We ran r2SCAN+rVV10 on the reaction O-H* + RuO4 → O-RuO3(OH)* on amorphous Al$_2$O$_3$ surface bearing 7.2 OH groups per nm² (A = 1.11 nm² per cell) (remark: one patch of a glass that a learned potential made; the slab has a lower form) and found that its H-O distance at the transition state (a bond that the reaction forms) is 1.01 Å, its Ru-O distance at the transition state (a bond that the reaction forms) is 2.81 Å, its O-H distance at the transition state (a bond that the reaction breaks) is 1.60 Å, its lower bound on the transition state's imaginary frequency is 180 cm-1 and its zero-point correction to the transition-state energy (relative to the separated reactants) is 0.00 eV.

We ran r2SCAN+rVV10 on the reaction C4H9S* → C4H8 + S* + H* at a full inhibitor layer of butanethiol (bound by BuSH → C4H9S* + ½ H2; 5.0 per nm²) on Mo(110), with half a layer of O in threefold hollows (2×1) (1.82 nm² cell) and found that its H-O distance at the transition state (a bond that the reaction forms) is 1.33 Å, its S-C distance at the transition state (a bond that the reaction breaks) is 2.59 Å, its C-H distance at the transition state (a bond that the reaction breaks) is 1.29 Å and its lower bound on the transition state's imaginary frequency is 1360 cm-1.

We ran r2SCAN+rVV10 on the reaction MoO2Br* + H2 → MoHOBr(OH)* on amorphous TiO$_2$ surface of 4.1 OH/nm² carrying the O-MoO$_2$Br* product of the MoO$_2$Br$_2$ step O-H* + MoO$_2$Br$_2$ → O-MoO$_2$Br* + HBr (A = 1.46 nm² per cell) (remark: one patch of a glass that a learned potential made; the precursor's own reaction is doubtful) and found that its H-O distance at the transition state (a bond that the reaction forms) is 1.30 Å, its Mo-H distance at the transition state (a bond that the reaction forms) is 1.89 Å, its H-H distance at the transition state (a bond that the reaction breaks) is 0.95 Å and its lower bound on the transition state's imaginary frequency is 1347 cm-1.

We ran r2SCAN+rVV10 on the reaction C6H11O* + H2O → C6H12O + OH* at a full inhibitor layer of 3-hexyne (bound by hexyne + H* → C6H11*; 2.7 per nm²) on amorphous WO$_3$ slab with a surface OH density of 4.1 per nm², modeling the native oxide on tungsten (A = 1.46 nm² per cell) (remark: one patch of a glass that a learned potential made) and found that its H-O distance at the transition state (a bond that the reaction forms) is 1.37 Å, its O-W distance at the transition state (a bond that the reaction forms) is 2.12 Å, its O-H distance at the transition state (a bond that the reaction breaks) is 1.05 Å, its O-W distance at the transition state (a bond that the reaction breaks) is 2.37 Å, its lower bound on the transition state's imaginary frequency is 94 cm-1 and its zero-point correction to the transition-state energy (relative to the separated reactants) is 0.04 eV.

We ran r2SCAN+rVV10 on the reaction C6H11O* + H2 → C6H12O + H* at a full inhibitor layer of 3-hexyne (bound by hexyne + H* → C6H11*; 2.7 per nm²) on amorphous MoO$_3$ slab with a surface OH density of 4.1 per nm², modeling the native oxide on molybdenum (A = 1.46 nm² per cell) (remark: one patch of a glass that a learned potential made) and found that its H-O distance at the transition state (a bond that the reaction forms) is 1.34 Å, its H-Mo distance at the transition state (a bond that the reaction forms) is 1.87 Å, its H-H distance at the transition state (a bond that the reaction breaks) is 0.92 Å and its lower bound on the transition state's imaginary frequency is 885 cm-1.

We ran r2SCAN+rVV10 on the reaction C4H7O2* + H2 → nPrCOOH + H* at a full inhibitor layer of butanoic acid (bound by nPrCOOH → C4H7O2* + ½ H2; 6.3 per nm²) on Ru(0001) (clean surface) (A = 1.57 nm² per cell) and found that its H-O distance at the transition state (a bond that the reaction forms) is 1.13 Å, its H-H distance at the transition state (a bond that the reaction breaks) is 1.18 Å, its O-Ru distance at the transition state (a bond that the reaction breaks, shorter of two) is 2.12 Å, its O-Ru distance at the transition state (a bond that the reaction breaks, longer of two) is 2.18 Å, its lower bound on the transition state's imaginary frequency is 901 cm-1 and its zero-point correction to the transition-state energy (relative to the separated reactants) is 0.07 eV.

We ran r2SCAN+rVV10 on the reaction O-H* + Hf(MeCp)2Me(OMe) → O-Hf(MeCp)2Me* + MeOH (Hf(MeCp)2Me(OMe) = methoxo(methyl)bis(methylcyclopentadienyl)hafnium) on amorphous InGaZnO$_4$ surface bearing 6.9 OH groups per nm² (A = 1.16 nm² per cell) (remark: one patch of a glass that a learned potential made; the slab has a lower form) and found that its H-O distance at the transition state (a bond that the reaction forms) is 1.22 Å, its Hf-O distance at the transition state (a bond that the reaction forms) is 2.16 Å, its O-H distance at the transition state (a bond that the reaction breaks) is 1.16 Å, its Hf-O distance at the transition state (a bond that the reaction breaks) is 2.41 Å, its lower bound on the transition state's imaginary frequency is 333 cm-1 and its zero-point correction to the transition-state energy (relative to the separated reactants) is -0.02 eV.

We ran r2SCAN+rVV10 on the reaction OH* + BuSH → SBu* + H2O (BuSH = butanethiol) on hydroxylated monoclinic HfO2(-111), with 2.3 terminal OH and 2.3 bridging OH per nm² (1.31 nm² cell) and found that its H-O distance at the transition state (a bond that the reaction forms) is 1.42 Å, its Hf-S distance at the transition state (a bond that the reaction forms) is 2.76 Å, its S-H distance at the transition state (a bond that the reaction breaks) is 1.51 Å and its lower bound on the transition state's imaginary frequency is 354 cm-1.

When the reaction MoH2(C5H5)* + H2 → MoH3(C5H5)* + H* (with that H on an atom that held the fragment) on methylated amorphous SiO2 (a model of SiOCH), with 2.8 Si-CH3 and 1.4 OH per nm², carrying the product of O-H* + MoCp2H2 → O-MoH2(C5H5)* + CpH (1.45 nm² cell) is calculated with r2SCAN+rVV10 (remark: one patch of a glass that a learned potential made; the slab may have a lower form), the H-O distance at the transition state (a bond that the reaction forms) is 1.05 Å, the Mo-H distance at the transition state (a bond that the reaction forms) is 1.84 Å, the H-H distance at the transition state (a bond that the reaction breaks) is 1.29 Å and the lower bound on the transition state's imaginary frequency is 658 cm-1.

When the reaction CHO2* + H2O → HCOOH + OH* at a full inhibitor layer of HCOOH (bound by HCOOH → CHO2* + ½ H2; 7.4 per nm²) on W(110) (clean surface) (A = 1.48 nm² per cell) is calculated with r2SCAN+rVV10, the H-O distance at the transition state (a bond that the reaction forms) is 0.99 Å, the O-H distance at the transition state (a bond that the reaction breaks) is 2.09 Å, the O-W distance at the transition state (a bond that the reaction breaks, shorter of two) is 2.10 Å, the O-W distance at the transition state (a bond that the reaction breaks, longer of two) is 4.32 Å, the lower bound on the transition state's imaginary frequency is 276 cm-1 and the zero-point correction to the transition-state energy (relative to the separated reactants) is 0.08 eV.

We ran r2SCAN+rVV10 on the reaction Ru(acac)(CO)2* + H2 → RuH(CO)2* + Hacac on hydroxylated monoclinic ZrO2(-111), with 4.5 bridging OH per nm², carrying the product of Ru(acac)2(CO)2 → Ru(acac)(CO)2* + acac* (1.33 nm² cell) (remark: the precursor's own reaction is doubtful) and found that its H-O distance at the transition state (a bond that the reaction forms) is 1.28 Å, its Ru-H distance at the transition state (a bond that the reaction forms) is 1.72 Å, its H-H distance at the transition state (a bond that the reaction breaks) is 0.93 Å, its Zr-O distance at the transition state (a bond that the reaction breaks, shorter of two) is 2.35 Å, its Zr-O distance at the transition state (a bond that the reaction breaks, longer of two) is 2.71 Å and its Ru-O distance at the transition state (a bond that the reaction breaks, shorter of two) is 2.10 Å.

We ran r2SCAN+rVV10 on the reaction O-H* + MoO2Cl2 → O-MoOCl2(OH)* on GaN(0001) with 75% of the surface Ga atoms bearing OH and 25% bearing H$_2$O (A = 1.05 nm² per cell) (remark: other bonds change too; the polar slab has an unscreened field; the slab has a lower form) and found that its H-O distance at the transition state (a bond that the reaction forms) is 0.99 Å, its Mo-O distance at the transition state (a bond that the reaction forms) is 2.92 Å, its O-H distance at the transition state (a bond that the reaction breaks) is 1.76 Å and its lower bound on the transition state's imaginary frequency is 30 cm-1.